crystal & symmetry & system & method & remark & result \\
\hline
RbO$_8$ & C2/m & neutral missing Rb atom (v$_\text{Rb}$), supercell of 36 atoms & optB88-vdW & doubtful: the average over energy may be far from the value at the Fermi level itself, and can even change the other way & density of states within about 0.4 eV of the Fermi level 0.329 states/eV per atom \\
LuScMn2Ru2Si4 & C222 & - & MS1 & - & density of states within about 0.4 eV of the Fermi level 0.330 states/eV per atom; spin polarisation near the Fermi level 15.27 %; largest spin moment on one atom 2.874 μB \\